DFT results

* Li9P2N (space group R-3m, #166), (10-10) biaxial strain, ε = +3%: PBEsol (remark: without LO-TO splitting) highest zone-center phonon 623 cm-1